formula, method, longest Mo-O bond length within the adsorbate [Å]
MoO₂(NH₃)Cl₂ adsorbate on the mixed molybdenum/nitrogen termination of beta-Mo₂N(001), rev-vdW-DF2, 1.88